Calculations on LaMoO4 (C2/c) with MACE-MPA-0 (machine-learned potential) yield a shear modulus (Hill average) of 39.23 GPa, a Young's modulus (Hill average) of 105.7 GPa, a Poisson's ratio (Hill average) of 0.347, a longitudinal speed of sound in a polycrystal of 5.365 km/s, a transverse speed of sound in a polycrystal of 2.595 km/s and an elastic Debye temperature of 358.6 K.
Calculations on TaPd (P4/mmm) with PET-OMAD-S (machine-learned potential) yield a shear modulus (Hill average) of 91.09 GPa, a Young's modulus (Hill average) of 236.3 GPa, an elastic constant C11 of 345.9 GPa, an elastic constant C12 of 98.78 GPa, an elastic constant C13 of 130.9 GPa and an elastic constant C33 of 333.2 GPa.
Calculations on GaAl2BAs4 (Pmm2) with PET-OMat-S (machine-learned potential) yield a shear modulus (Hill average) of 47.62 GPa, a Young's modulus (Hill average) of 117.7 GPa, a Poisson's ratio (Hill average) of 0.236, a Vickers hardness (empirical estimate) of 7.190 GPa, a longitudinal speed of sound in a polycrystal of 5.662 km/s and a transverse speed of sound in a polycrystal of 3.329 km/s.
Calculations on CaSn3Te4 (Pm-3m) with PET-OMAD-S (machine-learned potential) yield a shear modulus (Hill average) of 21.73 GPa, a Young's modulus (Hill average) of 55.09 GPa, a highest zone-centre vibration of the computed cell of 170.4 cm⁻¹, an energy of mixing from SnTe and CaTe in the Fm-3m structure of 8.130 meV/atom, a Poisson's ratio (Hill average) of 0.268 and a longitudinal speed of sound in a polycrystal of 3.370 km/s.
With MACE-MPA-0+D3(BJ) (machine-learned potential), we obtain for Al2S2Se (Imm2) a shear modulus (Hill average) of 24.28 GPa, a Young's modulus (Hill average) of 62.08 GPa, a Poisson's ratio (Hill average) of 0.279, a longitudinal speed of sound in a polycrystal of 5.180 km/s, a transverse speed of sound in a polycrystal of 2.870 km/s and an elastic Debye temperature of 338.6 K.
Calculations on TiV2C2 (R-3m) with PET-MAD-S 1.6 (machine-learned potential) yield a shear modulus (Hill average) of 125.3 GPa, a Young's modulus (Hill average) of 309.0 GPa, an elastic constant C11 of 412.9 GPa, an elastic constant C12 of 87.26 GPa, an elastic constant C13 of 91.35 GPa and an elastic constant C33 of 375.4 GPa.
Calculations on Zr3InN (Pm-3m) with DFT-PBEsol yield a shear modulus (Hill average) of 8.41 GPa, a Young's modulus (Hill average) of 24.76 GPa, an elastic constant C11 of 152.8 GPa, an elastic constant C12 of 149.7 GPa, an elastic constant C44 of 21.07 GPa and a Poisson's ratio (Hill average) of 0.473.
Calculations on Zn2GeSeS3 (Cm) with PET-MAD-S 1.6+D3(BJ) (machine-learned potential) yield a shear modulus (Hill average) of 26.34 GPa, a Young's modulus (Hill average) of 66.64 GPa, a Poisson's ratio (Hill average) of 0.265, a longitudinal speed of sound in a polycrystal of 4.449 km/s, a transverse speed of sound in a polycrystal of 2.515 km/s and an elastic Debye temperature of 299.2 K.
Calculations on MgCd3S3Se (Cm) with PET-OMAD-S (machine-learned potential) yield a shear modulus (Hill average) of 15.48 GPa, a Young's modulus (Hill average) of 42.55 GPa, a Poisson's ratio (Hill average) of 0.375, a longitudinal speed of sound in a polycrystal of 4.162 km/s, a transverse speed of sound in a polycrystal of 1.863 km/s and an elastic Debye temperature of 214.0 K.
Calculations on MgZn4S3Se2 (R3m) with PET-OMAD-S (machine-learned potential) yield a shear modulus (Hill average) of 26.78 GPa, a Young's modulus (Hill average) of 70.72 GPa, an elastic constant C11 of 104.7 GPa, an elastic constant C12 of 50.43 GPa, an elastic constant C13 of 39.34 GPa and an elastic constant C33 of 123.1 GPa.
Calculations on LuCoIrGe2 (I-4m2) with PET-OMat-S (machine-learned potential) yield a shear modulus (Hill average) of 63.26 GPa, a Young's modulus (Hill average) of 165.4 GPa, an elastic constant C11 of 210.8 GPa, an elastic constant C12 of 107.2 GPa, an elastic constant C13 of 101.2 GPa and an elastic constant C33 of 247.0 GPa.
With DFT-PBEsol, we obtain for Hg6S2Se3Te (P3m1) a shear modulus (Hill average) of 13.82 GPa, a Young's modulus (Hill average) of 38.02 GPa, an elastic constant C11 of 69.98 GPa, an elastic constant C12 of 44.59 GPa, an elastic constant C13 of 36.63 GPa and an elastic constant C33 of 83.49 GPa.
Calculations on TlHIBr (Ima2) with MACE-MPA-0 (machine-learned potential) yield a shear modulus (Hill average) of 4.62 GPa, a Young's modulus (Hill average) of 12.01 GPa, a highest zone-centre vibration of the computed cell of 1386 cm⁻¹, an energy of mixing from TlHBr2 and TlHI2 in the I4/mcm structure of -13.99 meV/atom, a Poisson's ratio (Hill average) of 0.299 and a longitudinal speed of sound in a polycrystal of 1.785 km/s.
With SevenNet-l3i5 (machine-learned potential), we obtain for SrGeSeO6 (P312) a shear modulus (Hill average) of 49.52 GPa, a Young's modulus (Hill average) of 128.0 GPa, an elastic constant C11 of 225.1 GPa, an elastic constant C12 of 95.07 GPa, an elastic constant C13 of 48.83 GPa and an elastic constant C33 of 134.9 GPa.
With MACE-MPA-0 (machine-learned potential), we obtain for Ag2CuPSe4 (I-4) a shear modulus (Hill average) of 12.57 GPa, a Young's modulus (Hill average) of 34.66 GPa, an elastic constant C11 of 63.77 GPa, an elastic constant C12 of 44.62 GPa, an elastic constant C13 of 40.52 GPa and an elastic constant C33 of 53.04 GPa.
Calculations on Sr2ZnSe2F2 (P-4m2) with WC yield a shear modulus (Hill average) of 32.71 GPa, a Young's modulus (Hill average) of 82.77 GPa, an elastic constant C11 of 119.0 GPa, an elastic constant C12 of 25.64 GPa and an elastic constant C13 of 42.18 GPa.
Calculations on AgCuCo2O4 (P-6m2) with PET-OMat-S (machine-learned potential) yield a shear modulus (Hill average) of 55.23 GPa, a Young's modulus (Hill average) of 148.4 GPa, an elastic constant C11 of 251.7 GPa, an elastic constant C12 of 76.90 GPa, an elastic constant C13 of 95.80 GPa and an elastic constant C33 of 432.4 GPa.
Calculations on LaPt4Ag (P-6m2) with PET-MAD-S 1.6 (machine-learned potential) yield a shear modulus (Hill average) of 63.12 GPa, a Young's modulus (Hill average) of 167.3 GPa, an elastic constant C11 of 244.5 GPa, an elastic constant C12 of 109.5 GPa, an elastic constant C13 of 110.5 GPa and an elastic constant C33 of 289.1 GPa.
With CAM-B3LYP, we obtain for MgCdZn3SSe4 (Cm) a shear modulus (Hill average) of 27.18 GPa, a Young's modulus (Hill average) of 71.01 GPa, a highest zone-centre vibration of the computed cell of 317.6 cm⁻¹, a Poisson's ratio (Hill average) of 0.306, a longitudinal speed of sound in a polycrystal of 4.564 km/s and a transverse speed of sound in a polycrystal of 2.412 km/s.
Calculations on TiGa3N4 (Pm-3m) with PET-OMAD-S (machine-learned potential) yield a shear modulus (Hill average) of 149.2 GPa, a Young's modulus (Hill average) of 371.5 GPa, a highest zone-centre vibration of the computed cell of 588.5 cm⁻¹, an energy of mixing from GaN and TiN in the Fm-3m structure of 116.9 meV/atom, a Poisson's ratio (Hill average) of 0.245 and a longitudinal speed of sound in a polycrystal of 8.043 km/s.
Calculations on HgP2 (P63/mmc) with rVV10 yield a shear modulus (Hill average) of 15.39 GPa, a Young's modulus (Hill average) of 39.64 GPa, an elastic constant C11 of 104.7 GPa, an elastic constant C12 of 24.26 GPa and an elastic constant C13 of 10.67 GPa.
Calculations on Nb2Cr3Co (R-3m) with MACE-MPA-0 (machine-learned potential) yield a shear modulus (Hill average) of 72.51 GPa, a Young's modulus (Hill average) of 193.2 GPa, an elastic constant C11 of 290.9 GPa, an elastic constant C12 of 150.4 GPa, an elastic constant C13 of 136.5 GPa and an elastic constant C33 of 298.6 GPa.
Calculations on NaCdSb (P63/mmc) with DFT-PBEsol yield a shear modulus (Hill average) of 13.36 GPa, a Young's modulus (Hill average) of 34.05 GPa, an elastic constant C11 of 84.64 GPa, an elastic constant C12 of 39.85 GPa, an elastic constant C13 of 15.90 GPa and an elastic constant C33 of 13.99 GPa.
With MACE-MPA-0 (machine-learned potential), we obtain for Sr2TiAlO6 (Fm-3m) a shear modulus (Hill average) of 76.08 GPa, a Young's modulus (Hill average) of 195.7 GPa, an elastic constant C11 of 259.5 GPa, an elastic constant C12 of 98.59 GPa, an elastic constant C44 of 73.30 GPa and a Poisson's ratio (Hill average) of 0.286.
Calculations on ordered Cd0.875Zn0.125Te (P3m1) with PET-MAD-S 1.6 (machine-learned potential) yield a shear modulus (Hill average) of 12.37 GPa, a Young's modulus (Hill average) of 33.52 GPa, an elastic constant C11 of 54.81 GPa, an elastic constant C12 of 31.00 GPa, an elastic constant C13 of 26.76 GPa and an elastic constant C33 of 68.49 GPa.
Calculations on TiTaMoIr (F-43m) with PET-OMat-S (machine-learned potential) yield a shear modulus (Hill average) of 106.9 GPa, a Young's modulus (Hill average) of 276.9 GPa, an elastic constant C11 of 400.9 GPa, an elastic constant C12 of 137.4 GPa, an elastic constant C44 of 92.89 GPa and a Poisson's ratio (Hill average) of 0.295.
With PET-MAD-S 1.6 (machine-learned potential), we obtain for Al6AsSb5 (Pmm2) a shear modulus (Hill average) of 28.96 GPa, a Young's modulus (Hill average) of 73.50 GPa, a Poisson's ratio (Hill average) of 0.269, a Vickers hardness (empirical estimate) of 4.374 GPa, a longitudinal speed of sound in a polycrystal of 4.712 km/s and a transverse speed of sound in a polycrystal of 2.650 km/s.
With SevenNet-0 (machine-learned potential), we obtain for SrOF (C2/m) a shear modulus (Hill average) of 30.22 GPa, a Young's modulus (Hill average) of 78.05 GPa, a Poisson's ratio (Hill average) of 0.291, a longitudinal speed of sound in a polycrystal of 4.942 km/s, a transverse speed of sound in a polycrystal of 2.682 km/s and an elastic Debye temperature of 352.4 K.
Calculations on Sr2Zn2OSe2F2 (I4/mmm) with SevenNet-l3i5 (machine-learned potential) yield a shear modulus (Hill average) of 25.39 GPa, a Young's modulus (Hill average) of 67.37 GPa, an elastic constant C11 of 117.2 GPa, an elastic constant C12 of 77.08 GPa, an elastic constant C13 of 42.49 GPa and an elastic constant C33 of 68.05 GPa.
With DFT-PBEsol, we obtain for InGa2AlSb4 (Amm2) a shear modulus (Hill average) of 26.65 GPa, a Young's modulus (Hill average) of 67.69 GPa, a Poisson's ratio (Hill average) of 0.270, a Vickers hardness (empirical estimate) of 4.024 GPa, a longitudinal speed of sound in a polycrystal of 4.000 km/s and a transverse speed of sound in a polycrystal of 2.245 km/s.
Calculations on ordered Mg0.5Zn0.5Pd (P4/mmm) with SevenNet-0 (machine-learned potential) (remark: doubtful: it relaxed to a cell whose proportions differ from the given one's by over 8%) yield a shear modulus (Hill average) of 21.68 GPa, a Young's modulus (Hill average) of 61.30 GPa, an elastic constant C11 of 126.1 GPa, an elastic constant C12 of 113.9 GPa, an elastic constant C13 of 113.5 GPa and an elastic constant C33 of 134.1 GPa.
Calculations on TiPdCu2 (Pmmn) with MACE-MPA-0 (machine-learned potential) yield a shear modulus (Hill average) of 57.09 GPa, a Young's modulus (Hill average) of 152.2 GPa, a Poisson's ratio (Hill average) of 0.333, a longitudinal speed of sound in a polycrystal of 5.192 km/s, a transverse speed of sound in a polycrystal of 2.599 km/s and an elastic Debye temperature of 361.7 K.